H interstitial in a stack of monoclinic ZrO2(010) between two TiN(001) electrodes, m-ZrO2, interface 2, distance to outer electrode plane 9.2 Å, defect density 9.2×10¹³/cm² by r2SCAN (remark: one site in one model; the defect moves or rebonds away from this site; includes a wider rearrangement of the stack; only one void was searched; not checked against measurements) => defect formation energy for electrons exchanged with the electrode Fermi level, with respect to H2 molecules -0.32 eV